With GGA-PBEsol, we obtain for chlorine at an interstitial site in Al<sub>2</sub>Au (Fm-3m) (forcing a single Au atom off its regular site) (remark: not checked against measurements) a formation energy relative to that of Cl's most stable site (extreme Au-rich limit, where a native defect costs no energy) of 1.04 eV, a formation energy relative to that of Cl's most stable site (extreme Al-rich limit, where a native defect costs no energy) of 1.40 eV and a formation energy relative to that of Cl's most stable site (chemical potentials midway between their two extremes) of 0.60 eV.